Crystal	Symmetry	Method	Remark	ΔH_f [eV atom⁻¹]	experiment
Al1 N1	P6_3/mmc	DFT-LDA	-	-1.66	Al1 N1 (hexagonal, P63mc): formation enthalpy -318 kJ/mol (298 K)
Cd2SiGeP2Bi2	C2	AM05	-	0.10	-
Ba2SnO4	Pbam	r2SCAN+D3(BJ)	doubtful: it includes the strain energy of another functional's geometry	-2.52	-
AgIn2Sb	Cm	optB88-vdW	doubtful: it includes the strain energy of another functional's geometry	0.15	-
S2 Se4 Sn2 Ti1	P-3m1	DFT-LDA	doubtful: it includes the strain energy of another functional's geometry	-0.64	-
Au1 Ga3 Sr2	P-6m2	MS-PBEl	-	-0.58	-
LaMg	Imma	hybrid DFT (HSE06)	doubtful: it includes the strain energy of another functional's geometry	-0.12	LaMg (Pm-3m): formation enthalpy -4.3 kcal/mol (298 K)
Ti1 Zn2	P-3m1	hybrid DFT (HSE06)	-	-0.10	-
Pt5 Zn1	P4/mmm	DFT (r2SCAN)	-	-0.21	-
As2 Be2 Ge1 P2 Sn1	C2	optPBE-vdW	-	-0.23	-
Au3 Ta2	P4/nmm	DFT-LDA	doubtful: it includes the strain energy of another functional's geometry	-0.06	-
LiTaIrIn	F-43m	hybrid DFT (HSE06)	doubtful: it includes the strain energy of another functional's geometry	-0.56	-
BGaAlP3	P3m1	vdW-DF-cx	-	-0.26	-
Al3 Ge1 Sr2	Pmm2	DFT (PBEsol)	-	-0.36	-
Ba1 K2 S2	I4/mmm	DFT (r2SCAN)	-	-1.41	-
Au2 Hf1 Rb2 S4	C222	hybrid DFT (HSE06)	-	-1.06	-